Simulation summary

crystal & space group & system & measured & theory & calculated electronic band gap [eV] \\
\hline
BiSbS3 & Cm & sheet, 3 layers & - & PBE+D3 & 0.61 \\
HfZr3O8 & P1 & - & - & HSE06 & 5.26 \\
TiGeAs2O & P21 & - & - & HSEsol & 0.80 \\
zinc-blende GaAs & F-43m & (110) surface, 16.3 Å film & bulk GaAs (F-43m): band gap 1.42 eV (300 K, bulk) & HSE06@PBE & 1.29 \\